{"formula": "clean Si(001)-(2×1) under +1.5% biaxial strain", "case": "reaction P (second layer) + Si (top layer) → P (top layer) + Si (second layer) (direct exchange between the top two layers; the two bonded atoms swap places directly, with no adatom or vacancy to help), periodic surface cell, 2.44 nm²", "xc": "r2SCAN+rVV10", "remark": "not checked against measurements; a bare dimer is flat rather than buckled in some state; a higher saddle may lie on the way; its electronic state is in doubt; on this stretched face a flat dimer may be lower", "Ea [eV]": 1.47, "ΔE‡_rev [eV]": 2.22, "overall kinetic barrier (largest cumulative energy climb between any state and a later one) [eV]": 1.47}
{"formula": "AlN (aluminium nitride)", "case": "oxygen–vacancy defect pair (O_N–V_Al), charge +1, spin 3/2, about Cs symmetry, nucleus: N with 3 Al at 1.88 to 1.90 Å, with the most spin, mean of 3 alike", "xc": "PBEsol on HSE06 geometries", "remark": "a state with opposed spins is lower; the ground state is unsure", "isotropic hyperfine parameter A_iso of ¹⁴N [MHz]": 6.44, "dipolar hyperfine coupling T of ¹⁴N (A∥ = A_iso + 2T) [MHz]": 11.0, "CQ(¹⁴N) [MHz]": 4.96, "atomic spin population (Voronoi partitioning) [electrons]": 0.752}
{"formula": "CH₃CH(CH₂)CH₃ ligand detachment from Sc(CH₃CH(CH₂)CH₃)Br₂* to give ScBr₂* and CH₃CH(CH₂)CH₃* on the Al/Sc termination of Al₃Sc(111)", "xc": "harmonic transition-state theory on optB88-vdW//rev-vdW-DF2", "remark": "the same calculation in rev-vdW-DF2 missed its lab check on barriers", "base-10 logarithm of the forward reaction rate constant in s⁻¹ at 200 °C": 7.8, "base-10 logarithm of the forward reaction rate constant in s⁻¹ at 300 °C": 8.5, "base-10 logarithm of the forward reaction rate constant in s⁻¹ at 400 °C": 9.0, "log₁₀(k_−1/s⁻¹), reverse step, per site with θ = 1 for each reacting adsorbate, T = 300 °C": 10.8}
{"formula": "gas-phase dissociative ionization e⁻ + HfCp(OH)2 → Hf(OH)2 + Cp⁺ + 2 e⁻", "xc": "B2GP-PLYP-D3(BJ)//ωB97X-D3(BJ)", "remark": "not checked against measurements", "thermodynamic energy threshold E_thr at 0 K [eV]": 12.51}
{"formula": "fcc-Rh(111)/MnP-structured PtSi(010) heterointerface", "case": "layers listed bottom to top, 16:3 commensurate supercell, up to 2.2% strain, close-packed directions misaligned by 8° between successive crystals", "xc": "r2SCAN", "remark": "an idealized interface", "areal Bader charge density of the bottom Rh [e/nm²]": -3.0, "upper-PtSi net Bader charge per unit area [e/nm²]": 3.0}
{"formula": "zincblende SiGe", "case": "nitrogen at the silicon position, an ordered alloy, charge -1, atom: Ge with 1 N at 1.95 Å and 3 Si at 2.39 to 2.47 Å, 1.9 Å from the defect", "xc": "r2SCAN ΔSCF", "remark": "such values missed their lab check; metastable, as the same atoms form a lower defect; one k-point can split like atoms by about 0.3 eV", "ΔBE(Ge 2p) vs. defect-free bulk [eV]": 0.21, "Ge 2p initial-state CLS vs. defect-free bulk [eV]": 0.10, "final-state contribution to the Ge 2p core-level shift relative to the perfect crystal [eV]": 0.11}
{"formula": "NH₂⁻ formation from CoCl(NH₂) by gas-phase DEA with loss of neutral CoCl", "xc": "CCSD(T)//ωB97X-D3(BJ)", "remark": "not checked against measurements; spin-contaminated", "thermodynamic energy threshold E_thr at 0 K [eV]": 2.89}
{"formula": "F-43m GaAs with [Mg_Ga] = 1.4×10²¹ cm⁻³ (6.25% of Ga sites)", "case": "periodically repeated neutral dopants, lattice constants fixed at the undoped r2SCAN values, no SOC", "xc": "HSE06 on r2SCAN geometries", "remark": "this method missed its lab check", "Burstein–Moss shift of the undoped host at the same hole concentration in the rigid-band approximation [eV]": 0.652, "optical effective mass of the undoped host at the same hole concentration in the rigid-band approximation [m₀]": 0.428, "unscreened free-carrier plasma energy from rigid emptying of the undoped host's valence bands to the same hole concentration [eV]": 2.10}